Within GGA-PBE, rhombohedral Al1 As2 In6 P5 (space group R3m, no. 160) is found to have a lattice constant a of 4.214 Å and a lattice constant c of 72.23 Å.
An isolated sheet of monoclinic ordered Hf0.5Ti0.5SSe (space group Cm, no. 8) (2 layers) was studied in LDA (remark: doubtful), where its work function equals 5.7 eV.
cubic ordered ZnTe0.75Se0.25 (space group P-43m, no. 215) was studied in PBE+D3(BJ), where its hole mass (harmonic mean over directions) equals 0.187 m_e, its shear modulus (Hill average) equals 23.72 GPa, its Young's modulus (Hill average) equals 61.75 GPa, its highest zone-centre vibration of the computed cell equals 198.2 cm⁻¹, its energy of mixing from ZnTe and ZnSe in the F-43m structure equals 14.87 meV/atom and its Poisson's ratio (Hill average) equals 0.301.
Within LDA, an ilmenite-type lithium metaarsenate(11-20) slab (9.6 Å film) is found to have a theoretical band gap of 2.9 eV.
A neutral Al interstitial in InGa2Al3N6 (space group P3m1) (48-atom cell) was studied in r²SCAN+D4, where its theoretical widest gap near the Fermi level equals 0.587 eV and its theoretical gap between filled and empty levels equals 0.152 eV.
Within PBE+D3(BJ), VSn4S10 (space group C2/m) is found to have a volume of 22 Å³/atom.
Within r²SCAN, monoclinic C1 Ge1 Si1 Sn1 (space group Cm, no. 8) is found to have a theoretical band gap of 0.0 eV.
Within MACE-MPA-0 (machine-learned potential), tetragonal Cr2 N2 Nb1 W1 (space group P4mm, no. 99) is found to have an elastic constant C44 of 76.58 GPa, a Poisson's ratio (Hill average) of 0.327, a longitudinal speed of sound in a polycrystal of 6.051 km/s, a transverse speed of sound in a polycrystal of 3.071 km/s and an elastic Debye temperature of 460.1 K.